## a-InGaZnO4 cooled at a rate of 270 × 10¹² K/s, Zn atom (bonded to 5 O; 3.74 Å from the defect) at interstitial H (charge -1; as a hydroxyl; nearest metals Zn at 2.6 Å, In at 2.6 Å, In at 2.7 Å, Ga at 3.0 Å and In at 3.4 Å)
HSE06 on r²SCAN geometries results
remark: such values missed their lab check; a learned potential made the glass; metals trap two of the electrons, and in HSE06 such forms are almost never as stable as charge +1
⁶⁷Zn NMR quadrupolar coupling parameter C_Q: 19.8 MHz

## α-cristobalite SiO2(101) with 4.9 single silanols per nm², reaction O-SiHCl2* + H → O-SiCl2* + H2 (hydrogen abstraction by a radical; following O-H* + SiHCl3 → O-SiHCl2* + HCl; the grafted Si is bonded to one O of the surface), 1.63 nm² cell
HSE06-D3(BJ)//r²SCAN+rVV10 results
remark: not checked against measurements
intrinsic activation energy (adsorbed state to transition state): 0.10 eV
saddle-point energy relative to the reactant asymptote: 0.09 eV
reverse energy barrier from the product state before desorption: 0.67 eV
largest energy rise from any state to any later state along the reaction coordinate, including product desorption: 0.10 eV